r2SCAN+rVV10 run on bare monoclinic ZrO2(-111), surface O atom (bonded to 2 Zr, and to C of the adsorbate; 0.1 Å above the adsorbate-free surface's top heavy atom) beside intact adsorbed hexafluorobutadiene, coverage 0.75 per nm² (remark: at best metastable, as a reacted form is lower) finished: d_min(O–Zr) = 2.21 angstrom, d_max(O–Zr) = 2.28 angstrom, oxygen–carbon bond distance to the adsorbate = 1.33 angstrom